First-principles data

We ran DFT-r2SCAN on CaMnIrP2 [I-4m2] and found that its Mn quadrupolar coupling constant C_Q (absolute value) is 12.2 MHz, its highest Mn NQR frequency is 3.64 MHz, its zz component of the P electric-field-gradient tensor in its principal axis system is -6.05 ×10²¹ V/m² and its EFG asymmetry parameter η at the P site is 0.96. We ran r2SCAN+rVV10 on K4MgCl6 [R-3c] and found that its Cl quadrupolar coupling constant C_Q (absolute value) is 8.04 MHz and its highest Cl NQR frequency is 4.09 MHz. We ran r2SCAN+rVV10 on Cs2NiAs2 [Cmcm] and found that its As quadrupolar coupling constant C_Q (absolute value) is 138 MHz and its highest As NQR frequency is 68.9 MHz. When Zn2InO2(PO4) [C2/c] is calculated with DFT-r2SCAN, the In quadrupolar coupling constant C_Q (absolute value) is 391 MHz, the highest In NQR frequency is 59.9 MHz, the zz component of the P electric-field-gradient tensor in its principal axis system is 1.03 ×10²¹ V/m² and the EFG asymmetry parameter η at the P site is 0.32. When C15H10BrFO [P-1] is calculated with r2SCAN+rVV10, the Br quadrupolar coupling constant C_Q (absolute value) is 549 MHz, the highest Br NQR frequency is 275 MHz, the zz component of the F electric-field-gradient tensor in its principal axis system is 27.1 ×10²¹ V/m² and the EFG asymmetry parameter η at the F site is 0.21. We ran DFT-r2SCAN on GdCu2O4 [I41/a] and found that its Cu quadrupolar coupling constant C_Q (absolute value) is 50.6 MHz, its highest Cu NQR frequency is 25.4 MHz, its zz component of the O electric-field-gradient tensor in its principal axis system is 9.48 ×10²¹ V/m², its EFG asymmetry parameter η at the O site is 0.68, its O quadrupolar coupling constant C_Q (absolute value) is 5.87 MHz and its highest O NQR frequency is 1.64 MHz. When LiBiP2Se6 [R-3] is calculated with r2SCAN+rVV10, the Bi quadrupolar coupling constant C_Q (absolute value) is 26.3 MHz and the highest Bi NQR frequency is 4.39 MHz. When Li2CaMoF8 [I-4] is calculated with r2SCAN+U, the Mo quadrupolar coupling constant C_Q (absolute value) is 0.827 MHz and the highest Mo NQR frequency is 0.248 MHz. We ran DFT-r2SCAN on Zr2NbBi [P4/mmm] and found that its Nb quadrupolar coupling constant C_Q (absolute value) is 93.0 MHz, its highest Nb NQR frequency is 15.5 MHz, its zz component of the Bi electric-field-gradient tensor in its principal axis system is 14.2 ×10²¹ V/m², its EFG asymmetry parameter η at the Bi site is 0.00, its Bi quadrupolar coupling constant C_Q (absolute value) is 145 MHz and its highest Bi NQR frequency is 24.1 MHz. We ran DFT-r2SCAN on NiPdZn4 [C2/m] and found that its Pd quadrupolar coupling constant C_Q (absolute value) is 64.7 MHz and its highest Pd NQR frequency is 17.8 MHz. We ran r2SCAN+rVV10 on C9H10ClN3O [P-1] and found that its Cl quadrupolar coupling constant C_Q (absolute value) is 66.4 MHz and its highest Cl NQR frequency is 33.3 MHz. When Ti2IrPdGa2 [P-6m2] is calculated with DFT-r2SCAN, the Pd quadrupolar coupling constant C_Q (absolute value) is 160 MHz and the highest Pd NQR frequency is 48.1 MHz. We ran r2SCAN+rVV10 on RbSn2BrCl4 [I4/mcm] and found that its Cl quadrupolar coupling constant C_Q (absolute value) is 18.0 MHz and its highest Cl NQR frequency is 8.98 MHz. When MnPtZn [Imm2] is calculated with DFT-r2SCAN, the Zn quadrupolar coupling constant C_Q (absolute value) is 8.30 MHz and the highest Zn NQR frequency is 2.33 MHz. When Ba3MnGe2O8 [P-3m1] is calculated with r2SCAN+U, the Ge quadrupolar coupling constant C_Q (absolute value) is 32.3 MHz and the highest Ge NQR frequency is 5.39 MHz. We ran DFT-r2SCAN on Co2NiPd6 [C2/m] and found that its Ni quadrupolar coupling constant C_Q (absolute value) is 11.3 MHz and its highest Ni NQR frequency is 6.35 MHz. When KTb2CuS4 [Cmcm] is calculated with DFT-r2SCAN, the Cu quadrupolar coupling constant C_Q (absolute value) is 13.1 MHz and the highest Cu NQR frequency is 7.40 MHz. We ran r2SCAN+rVV10 on BaTiTe3 [C2221] and found that its Ti quadrupolar coupling constant C_Q (absolute value) is 16.2 MHz and its highest Ti NQR frequency is 3.47 MHz. When Sr2CaInN [P4/mmm] is calculated with r2SCAN+rVV10, the Ca quadrupolar coupling constant C_Q (absolute value) is 10.3 MHz, the highest Ca NQR frequency is 2.21 MHz, the zz component of the In electric-field-gradient tensor in its principal axis system is 11.9 ×10²¹ V/m², the EFG asymmetry parameter η at the In site is 0.00, the In quadrupolar coupling constant C_Q (absolute value) is 222 MHz and the highest In NQR frequency is 37.0 MHz. When Al2VS4 [C2/m] is calculated with DFT-r2SCAN, the V quadrupolar coupling constant C_Q (absolute value) is 1.59 MHz and the highest V NQR frequency is 0.324 MHz. When SrCoOsO6 [P312] is calculated with r2SCAN+U, the Co quadrupolar coupling constant C_Q (absolute value) is 18.0 MHz, the highest Co NQR frequency is 3.84 MHz, the zz component of the O electric-field-gradient tensor in its principal axis system is -3.82 ×10²¹ V/m², the EFG asymmetry parameter η at the O site is 0.89, the O quadrupolar coupling constant C_Q (absolute value) is 2.37 MHz and the highest O NQR frequency is 0.637 MHz. When Mg2Rh3In [P4/mmm] is calculated with DFT-r2SCAN, the In quadrupolar coupling constant C_Q (absolute value) is 44.4 MHz and the highest In NQR frequency is 7.40 MHz. We ran r2SCAN+rVV10 on CPO2NF2 [I-4] and found that its N quadrupolar coupling constant C_Q (absolute value) is 3.04 MHz and its highest N NQR frequency is 2.52 MHz. We ran DFT-r2SCAN on Th2Co2Au [Cmmm] and found that its Co quadrupolar coupling constant C_Q (absolute value) is 63.3 MHz and its highest Co NQR frequency is 12.7 MHz. We ran r2SCAN+U on KUGeO5 [C2/c] and found that its Ge quadrupolar coupling constant C_Q (absolute value) is 7.31 MHz and its highest Ge NQR frequency is 1.20 MHz. We ran DFT-r2SCAN on MgGaBO4 [Cmcm] and found that its Ga quadrupolar coupling constant C_Q (absolute value) is 34.0 MHz, its highest Ga NQR frequency is 19.5 MHz, its zz component of the B electric-field-gradient tensor in its principal axis system is -0.47 ×10²¹ V/m², its EFG asymmetry parameter η at the B site is 0.63, its B quadrupolar coupling constant C_Q (absolute value) is 0.466 MHz and its highest B NQR frequency is 0.248 MHz. We ran DFT-r2SCAN on Li5Ni3N3 [P-62m] and found that its N quadrupolar coupling constant C_Q (absolute value) is 2.03 MHz and its highest N NQR frequency is 1.69 MHz. We ran r2SCAN+rVV10 on CaAsSe3 [P21/c] and found that its As quadrupolar coupling constant C_Q (absolute value) is 4.88 MHz and its highest As NQR frequency is 2.81 MHz. We ran r2SCAN+rVV10 on CuSe6Br2 [P-1] and found that its Br quadrupolar coupling constant C_Q (absolute value) is 180 MHz and its highest Br NQR frequency is 90.5 MHz. We ran DFT-r2SCAN on VMnIr2 [Pmm2] and found that its Mn quadrupolar coupling constant C_Q (absolute value) is 17.3 MHz and its highest Mn NQR frequency is 4.79 MHz. We ran r2SCAN+rVV10 on K2Hg3Ge2Te8 [C2] and found that its Ge quadrupolar coupling constant C_Q (absolute value) is 11.3 MHz and its highest Ge NQR frequency is 1.86 MHz. We ran DFT-r2SCAN on CuAlTeS [I212121] and found that its Al quadrupolar coupling constant C_Q (absolute value) is 0.947 MHz, its highest Al NQR frequency is 0.264 MHz, its zz component of the Te electric-field-gradient tensor in its principal axis system is 18.9 ×10²¹ V/m², its EFG asymmetry parameter η at the Te site is 0.72, its zz component of the S electric-field-gradient tensor in its principal axis system is -5.98 ×10²¹ V/m² and its EFG asymmetry parameter η at the S site is 0.41.